Within Boltzmann equation in PET-OMat, on a structure that the potential relaxed and DFT didn't, the samarium vanadium oxide Sm<sub>3</sub>VO<sub>7</sub> (C2/m) (temperature: 300) is found to have an off-diagonal fraction κ<sub>OD</sub>/κ<sub>L</sub> at 300 K (phonon Boltzmann transport, MLFF) of 36.39 %, a relative contribution of four-phonon processes to the scattering of heat-carrying modes at 300 K, from the Boltzmann transport equation with a machine-learned potential of 8.7 %, a phonon mean free path at 50% cumulative lattice thermal conductivity at 300 K (BTE, machine-learning potential) of 26.5 nm, a phonon thermal conductivity along a at 300 K from the BTE with MLIP force constants of 1.72 W/mK, a MLIP-BTE κ<sub>l</sub> ∥ b at 300 K of 1.17 W/mK and a κ<sub>ph</sub> ∥ c (300 K, BTE, ML potential) of 1.50 W/mK.
the strontium arsenide SrAs (P-62m) (temperature: 300, grain: 50) was studied in Boltzmann equation in PET-MAD, on a structure that the potential relaxed and DFT didn't, where its off-diagonal fraction κ<sub>OD</sub>/κ<sub>L</sub> at 300 K (phonon Boltzmann transport, MLFF) equals 6.49 %, its relative contribution of four-phonon processes to the scattering of heat-carrying modes at 300 K, from the Boltzmann transport equation with a machine-learned potential equals 6.9 %, its phonon mean free path at 50% cumulative lattice thermal conductivity at 300 K (BTE, machine-learning potential) equals 21.7 nm, its phonon thermal conductivity along a at 300 K from the BTE with MLIP force constants equals 3.36 W/mK, its MLIP-BTE κ<sub>l</sub> ∥ b at 300 K equals 3.36 W/mK and its κ<sub>ph</sub> ∥ c (300 K, BTE, ML potential) equals 3.56 W/mK.